First-principles data

V_O–H pair near the orthorhombic HfO2(100)/amorphous SiO2 heterointerface, 0.7 Å into the orthorhombic HfO2 from interface 1 by r²SCAN (remark: one site in one model; a metastable level in HSE06; the passivant doesn't stay bonded at the defect; its depth differs with its charge; the same calculation in HSE06 missed its lab check) => E(+2/+1) − E_v, orthorhombic HfO2 0.93 eV